Calculated properties

The etch step (*O)Si(CH3)3 + H2O(g) → (*O)Si(CH3)2(OH) + CH4(g) (H2O replacing CH3) on α-cristobalite SiO2(101) surface with 2.4 trimethylsiloxy groups/nm² and 2.4 OH/nm² (1.63 nm² supercell) was studied in HSE06-D3(BJ)//r2SCAN+rVV10 (remark: r2SCAN+rVV10 missed its lab check on barriers), where its ΔE‡ relative to the adsorbed state equals 2.41 eV, its ΔE_TS (relative to the separated reactants) equals 1.67 eV and its reverse reaction barrier with the products still adsorbed equals 3.10 eV.

the aqueous cleavage of the Si-P bond of SiH2(OH)-PH2 (a cluster model of phosphorus-doped silicon) by water (direct mechanism in pure water, no adduct, 3 extra explicit H2O, alternative to the lowest-energy path found) was studied in PBE0-D3(BJ)/SMD//B3LYP-D4 (remark: this method missed its lab check; rough, as a constrained structure stands in for a saddle), where its effective activation Gibbs energy at 25 °C (maximum rise above the lowest preceding minimum, reactants included) equals 95.1 kJ mol⁻¹.

Within transition-state theory on r2SCAN+rVV10, MoF6 adsorbed on a full inhibitor layer of butylphosphonic acid (bound by BuPO3H2 + OH* → PC4H10O3* + H2O; 5.4 per nm²), less one molecule per cell, on amorphous Al2O3 surface bearing 7.2 OH groups per nm² (surface cell area 1.11 nm²) (remark: not checked against measurements; one patch of a glass that a learned potential made; the reference layer relaxed to a lower form; the slab has a lower form; with estimated vibrations) is found to have an activation energy of non-dissociative desorption at 400 °C (Arrhenius) of 0.83 eV, a log10 of the pre-exponential factor for molecular desorption in s⁻¹ at 400 °C of 15.3, a log10[k_des,mol (s⁻¹)] at 250 °C of 7.3, a log10[k_des,mol (s⁻¹)] at 400 °C of 9.1 and a log10[k_des,mol (s⁻¹)] at 550 °C of 10.2.

A complex of Hf-site In and an O vacancy in monoclinic hafnium oxide (P2_1/c) (on O bonded to 3 Hf at 2.08 Å on average, magnetization 1 μB per cell at charge 0 and 0 μB per cell at charge -1) was studied in HISS (remark: one charge is never the lowest (negative U); one vibration describes it poorly; such barriers missed their lab check, and real ones can be far lower), where its classical electron capture barrier at charge 0 from the configuration coordinate diagram equals 0.32 eV and its electron capture barrier from Marcus theory (initial charge state 0) equals 0.16 eV.

Within binary-encounter-Bethe (BEB) theory on Hartree-Fock orbitals with an ωB97M-V threshold, gaseous SiMe(SiH3) (name: methyl(silyl)silicon) (remark: not checked against measurements) is found to have a 70 eV total electron ionisation (EI) cross-section of 11.4 Å², a 100 eV total electron ionisation (EI) cross-section of 10.5 Å², a 200 eV total electron ionisation (EI) cross-section of 7.73 Å², a 500 eV total electron ionisation (EI) cross-section of 4.28 Å² and a 1000 eV total electron ionisation (EI) cross-section of 2.53 Å².

Within B3LYP-D4/C-PCM, the first intermediate in the aqueous cleavage of the Ta-O bond of TaO(OH)2-OTaO(OH)2 (a cluster model of Ta2O5) by HF with H3O⁺ (3 further explicit waters, etchant at 1 mol/L, its parts already together, a path on which the metal first binds the new group; at this point: with the bond whole and a new group other than water on the metal) is found to have a r(Ta–O_leaving) of 1.946 Å, a new Ta–F bond length of 1.957 Å and an angle of the new bond relative to the bond to the leaving group of 91 degrees.

Within LAK ΔSCF on r2SCAN geometries, an In atom (with a share of the trapped electrons; neighbours O at 2.10, 2.18, 2.21 and 2.37 Å; nearest metal Ga at 3.13 Å; 1.67 Å from the defect) at an O vacancy (charge 0; the missing O was bonded to 2 In, 1 Ga and 1 Zn; nearest metals In at 1.7 Å, Zn at 1.9 Å, In at 2.5 Å, Ga at 2.6 Å and Zn at 3.5 Å) in amorphous mixed oxide of indium, gallium and zinc in the atomic proportions 4:2:3 (remark: not checked against measurements; a learned potential made the glass; it may ionize in a larger cell) is found to have an In 3d BE shift vs. mean In BE of the defect-free film of -0.91 eV.

A Si atom (bonded to 2 Si at 2.36 Å and 2 Ge at 2.39 Å; 8.9 Å into the Si0.5Ge0.5 from the interface) in a stack of relaxed Si0.5Ge0.5(001) capped with SiO2 was studied in PBEsol ΔSCF on HSE06 geometries (remark: atoms' shifts narrowly missed their lab check; one small model of the interface; the alloy is an ordered stand-in; the frozen core made Si's shifts 12% too large in test molecules), where its Si 2p chemical shift from the average binding energy in the bulk-like region of the Si0.5Ge0.5 equals -0.02 eV, its initial-state contribution to the Si 2p core-level shift relative to the mean line inside the Si0.5Ge0.5 equals -0.02 eV and its screening contribution to the Si 2p binding energy shift relative to the average in the Si0.5Ge0.5 interior equals 0.00 eV.